crystal, space group, method, remark, result
Hf3VCo2Ge3, Amm2, SevenNet-0 (machine-learned potential), -, volume 15.7 Å³/atom
C2H6Cl5SeTa, Cmc21, r2SCAN+D3(BJ)+SOC, doubtful: it includes the strain energy of another functional's geometry, formation energy -0.78 eV/atom